DFT results

| crystal | symmetry | system | method | E$_{strain}$ [meV/atom] | half-trace of the in-plane stress tensor (compression negative) [GPa] |
|---|---|---|---|---|---|
| monoclinic PtPdNi$_{2}$Ge$_{4}$ | Pm | +2% isotropic strain within the (001) plane | GGA-PBEsol | 7.284 | 3.854 |